{"compound": "NdAs₂O₄Cl", "space_group": "P4/mmm, tetragonal", "method": "DFT-PBEsol", "remark": "doubtful: the average over energy may be far from the value at the Fermi level itself, and can even change the other way", "density of states within about 0.2 eV of the Fermi level [states/eV per atom]": 0.751}
{"compound": "Pd₆InSb", "space_group": "P4/mmm, tetragonal", "method": "WC", "density of states within about 0.2 eV of the Fermi level [states/eV per atom]": 0.321}
{"compound": "AgCuCl₆", "space_group": "R3̄, rhombohedral", "system": "P = 3 GPa", "method": "PBEsol+U", "density of states within about 0.2 eV of the Fermi level [states/eV per atom]": 0.967}
{"compound": "MnCu₄Al₅", "space_group": "P4/mmm, tetragonal", "method": "DFT-PBEsol", "remark": "doubtful", "density of states within about 0.2 eV of the Fermi level [states/eV per atom]": 0.351}
{"compound": "Ta₅Cr₄Mo", "space_group": "P4/mmm, tetragonal", "system": "lattice fixed to that of Ta₅W₄Mo", "method": "r²SCAN+rVV10", "density of states within about 0.2 eV of the Fermi level [states/eV per atom]": 1.117}
{"compound": "IrB", "space_group": "Cmcm, orthorhombic", "system": "(010) biaxial strain, ε = +1.5%", "method": "HSEsol", "density of states within about 0.2 eV of the Fermi level [states/eV per atom]": 0.069, "energy relative to the unstrained cell [meV/atom]": 9.553, "mean in-plane stress, positive in tension [GPa]": 9.256}
{"compound": "Zr2PdCu", "space_group": "P4/mmm", "system": "-1% uniaxial strain along [110]", "method": "DFT-PBEsol", "density of states within about 0.2 eV of the Fermi level [states/eV per atom]": 1.078, "mean Fermi velocity [10⁵ m/s]": 3.314, "energy relative to the unstrained cell [meV/atom]": 0.378, "uniaxial stress, positive in tension [GPa]": -0.825}
{"compound": "Ge₂Si", "space_group": "P6̄2m, hexagonal", "method": "MS-B86bl", "density of states within about 0.2 eV of the Fermi level [states/eV per atom]": 0.431}
{"compound": "Ag₃Ru₄", "space_group": "R3̄m, rhombohedral", "method": "DFT-PBEsol", "density of states within about 0.2 eV of the Fermi level [states/eV per atom]": 0.964}
{"compound": "Ag₄Au₅Mn", "space_group": "P2/m, monoclinic", "method": "WC", "remark": "not the ground state", "density of states within about 0.2 eV of the Fermi level [states/eV per atom]": 0.331, "spin polarisation near the Fermi level [%]": -20.51, "largest spin moment on one atom [μB]": 4.042}
{"compound": "L12 TiIr₃", "space_group": "Pm3̄m, cubic", "system": "P = 6 GPa", "method": "MS-B86bl", "density of states within about 0.2 eV of the Fermi level [states/eV per atom]": 0.641, "mean Fermi velocity [10⁵ m/s]": 4.962}
{"compound": "BaRh₃Sn₂", "space_group": "P6/mmm, hexagonal", "method": "r²SCAN+SOC", "density of states within about 0.2 eV of the Fermi level [states/eV per atom]": 0.340}
{"compound": "Sn₃Se₃S₂Te", "space_group": "Cm, monoclinic", "system": "lattice fixed to that of W₃Se₃S₂Te", "method": "rev-vdW-DF2", "density of states within about 0.2 eV of the Fermi level [states/eV per atom]": 0.359}
{"compound": "SnGe₃Pb₆", "space_group": "I4̄m2, tetragonal", "system": "(001) biaxial strain, ε = +3%", "method": "DFT-r2SCAN", "density of states within about 0.2 eV of the Fermi level [states/eV per atom]": 0.240, "energy relative to the unstrained cell [meV/atom]": 8.277, "mean in-plane stress, positive in tension [GPa]": 1.195}
{"compound": "CaLaIrZn", "space_group": "Amm2, orthorhombic", "system": "-2.25% uniaxial deformation along [001], cell otherwise fixed", "method": "rev-vdW-DF2", "density of states within about 0.2 eV of the Fermi level [states/eV per atom]": 0.677, "mean Fermi velocity [10⁵ m/s]": 3.641}
{"compound": "Mg₃Y₄Co₂", "space_group": "P2/m, monoclinic", "system": "+0.75% uniaxial strain parallel to [100]", "method": "DFT-HSE06", "density of states within about 0.2 eV of the Fermi level [states/eV per atom]": 0.558}